Task: estimate the BEEF-vdW result for Pt₉Ni₃Mg₄ (Pm3̄m).
Answer: mass per unit volume 13.80 g/cm3, formation energy with respect to competing phases 65 meV per atom and DOS at the Fermi level 0.87 per eV per atom

In experiments on CuGeO3 (Pmma), the density is 5.11 g/cm³.
Q: What does r²SCAN+U+rVV10 give for orthorhombic copper germanate?
A: The mass per unit volume is 5.26 g/cm3 and the formation energy with respect to competing phases is 43 meV per atom.

Task: estimate the r2SCAN result for InPt₅CsTe₂ (P4/mmm).
Answer: mass per unit volume 11.83 g/cm3, formation energy with respect to competing phases 49 meV per atom, cohesive energy (E_coh) 4.52 eV/atom and DOS at the Fermi level 0.52 per eV per atom

Q: What does r2SCAN give for ZnCo₂Si (P4/mmm)?
A: The mass per unit volume is 8.05 g/cm3, the cohesive energy (E_coh) is 4.17 eV/atom and the DOS at the Fermi level is 0.242 per eV per atom.

Q: What does r²SCAN+D4 give for HgBiO₂Cl (C2/m)?
A: The mass per unit volume is 7.36 g/cm3 and the formation energy with respect to competing phases is 42 meV per atom.

Q: What does r2SCAN give for SrBaLi₂Sb₂ (P3̄m1)?
A: The mass per unit volume is 4.44 g/cm3, the formation energy with respect to competing phases is 2 meV per atom and the cohesive energy (E_coh) is 3.15 eV/atom.

Task: estimate the r2SCAN result for Cr₁₆AuBi₄Ag₃O₅₆ (I4).
Answer: mass per unit volume 4.38 g/cm3, formation energy with respect to competing phases 12 meV per atom and cohesive energy (E_coh) 4.53 eV/atom

Task: estimate the r2SCAN result for Mo₂Ti (P3̄m1).
Answer: mass per unit volume 8.47 g/cm3, formation energy with respect to competing phases 51 meV per atom, cohesive energy (E_coh) 5.41 eV/atom and DOS at the Fermi level 1.00 per eV per atom

Task: estimate the r2SCAN result for Pt₃Si₇ (Im3̄m).
Answer: mass per unit volume 8.19 g/cm3, formation energy with respect to competing phases 298 meV per atom, cohesive energy (E_coh) 5.09 eV/atom and DOS at the Fermi level 0.23 per eV per atom

Task: estimate the r2SCAN result for Ti₅HfMg₃O₃N₆ (C2/m).
Answer: mass per unit volume 5.89 g/cm3, formation energy with respect to competing phases 55 meV per atom, cohesive energy (E_coh) 6.24 eV/atom and DOS at the Fermi level 0.32 per eV per atom

Task: estimate the r2SCAN result for Al₄As₃P (I4̄2m).
Answer: mass per unit volume 3.40 g/cm3, formation energy with respect to competing phases 3 meV per atom and cohesive energy (E_coh) 3.95 eV/atom

Task: estimate the r2SCAN result for Al₄Zr₆N₃ (Cmcm).
Answer: mass per unit volume 5.68 g/cm3 and formation energy with respect to competing phases 81 meV per atom